Calculated properties

FeCo2Ni5 [Cmmm] / mTASK / calculated energy gap 0.00 eV
AlB₃N₂P₂ [Cm, no. 8], 2D form, 2 ML / LDA / calculated energy gap 1.48 eV